Simulation summary

1. cubic YPt₂(110)/orthorhombic YAlO₃(001) Schottky contact: r²SCAN+rVV10 with HSE06 band edges (remark: this method failed a lab check: a barrier's change between two metals on one substrate) n-SBH 2.91 eV, p-SBH 4.45 eV